DFT results

| Crystal | Symmetry | System | Method | Remark | Result |
|---|---|---|---|---|---|
| Zr4Fe4AlGa | C2/m | - | GGA-PBEsol | - | near-Fermi-level density of states (DOS, window half-width ≈ 0.4 eV) 0.914 states/eV per atom; arithmetic mean of the Voigt and Reuss shear moduli 52.15 GPa; Hill-averaged Young's modulus 141.0 GPa; maximum phonon frequency at Γ (simulation cell) 350.1 cm^-1; energy of mixing ΔE_mix (reference states: Zr2Fe2Al and Zr2Fe2Ga, both in space group Immm) -0.356 meV per atom; Poisson's ratio (Voigt–Reuss–Hill average) 0.351 |
| GdLa2Pb9 | P-3m1 | - | GGA-PBEsol | - | near-Fermi-level density of states (DOS, window half-width ≈ 0.4 eV) 0.855 states/eV per atom; spin polarisation in the vicinity of the Fermi level -27.17 %; maximum phonon frequency at Γ (simulation cell) 120.7 cm^-1; largest atomic spin magnetic moment 6.929 μ_B; energy of mixing ΔE_mix (reference states: GdPb3 and LaPb3, both in space group Pm-3m) -0.163 meV per atom |
| Al4CaPb2Pt2Sr | Amm2 | - | HSE | - | near-Fermi-level density of states (DOS, window half-width ≈ 0.4 eV) 0.289 states/eV per atom; maximum phonon frequency at Γ (simulation cell) 344.0 cm^-1; energy of mixing ΔE_mix (reference states: SrAl2PtPb and CaAl2PtPb, both in space group I4mm) 4.666 meV per atom |
| AsBiHf | P4/nmm | - | HSE | doubtful | near-Fermi-level density of states (DOS, window half-width ≈ 0.4 eV) 0.123 states/eV per atom |
| PdSb3Ta2 | P-4m2 | - | HSE | - | near-Fermi-level density of states (DOS, window half-width ≈ 0.4 eV) 0.480 states/eV per atom |
| Ge2LaMnNi | F222 | - | LDA | - | near-Fermi-level density of states (DOS, window half-width ≈ 0.4 eV) 0.857 states/eV per atom; spin polarisation in the vicinity of the Fermi level -1.97 %; largest atomic spin magnetic moment 2.702 μ_B |
| AgCd3Ta6 | Amm2 | - | r2SCAN+SOC | - | near-Fermi-level density of states (DOS, window half-width ≈ 0.4 eV) 0.524 states/eV per atom |
| Ag2CaSn2 | Fmmm | - | GGA-PBEsol | - | near-Fermi-level density of states (DOS, window half-width ≈ 0.4 eV) 0.360 states/eV per atom; maximum phonon frequency at Γ (simulation cell) 202.5 cm^-1 |
| MgZn3Zr4Rh4 | I4mm | -2.4% uniaxial strain along [001] | optB86b-vdW | - | near-Fermi-level density of states (DOS, window half-width ≈ 0.4 eV) 0.629 states/eV per atom |
| Hf4ZrS9Te | P3m1 | -1.5% uniaxial strain along [11-20] | r2SCAN+SOC | - | near-Fermi-level density of states (DOS, window half-width ≈ 0.4 eV) 0.164 states/eV per atom |
| sudovikovite (PtSe2) | - | - | LDA | - | near-Fermi-level density of states (DOS, window half-width ≈ 0.4 eV) 0.260 states/eV per atom; maximum phonon frequency at Γ (simulation cell) 218.5 cm^-1 |
| ReRh2Al3 | P4/mmm | - | HSE | - | near-Fermi-level density of states (DOS, window half-width ≈ 0.4 eV) 0.420 states/eV per atom; maximum phonon frequency at Γ (simulation cell) 413.0 cm^-1 |